DFT results

Ge(100)-2×1 with each dimer capped by one OH and one H and all OH aligned along one side of the row, etch step (*Ge)2(*GeH)Ge(OH) + HCl(g) → (*Ge)(*GeH)GeCl(OH) + *GeH (HCl breaking the Ge-Ge back bond), Ge centre, initial d(Ge–O) = 1.80 Å, d(Ge–Ge) = 2.44, 2.45, 2.52 Å, breaking the bond initially 2.45 Å long, 1.28 nm² cell
functional: r2SCAN+rVV10
remark: its k-points omit Γ, so the gap may be too wide
highest occupied level of the slab (before the step, relative to vacuum): -5.08 eV
lowest unoccupied level of the slab (before the step, relative to vacuum): -3.68 eV

α-cristobalite SiO2(101) slab with 4.9 single Si–OH groups per square nanometer of surface, reaction Sn-O-H* + SiCl4 → Sn-O-SiCl3* + HCl (next cycle's ligand exchange; following O-H* + SnCl4 → O-SnCl3* + HCl and then O-SnCl3* + H2O → O-SnCl2(OH)* + HCl and then O-SnCl2(OH)* + H2O → O-SnCl(OH)2* + HCl and then O-SnCl(OH)2* + H2O → O-Sn(OH)3* + HCl; the grafted Sn is bonded to one O and one OH of the surface), cell area 1.63 nm²
functional: r2SCAN+rVV10
remark: the starting surface has a lower form
highest occupied level of the slab (before the step, relative to vacuum): -7.86 eV
lowest unoccupied level of the slab (before the step, relative to vacuum): -2.91 eV
change in the cell's outward dipole (at the transition state, from the surface before the step): -0.34 e Å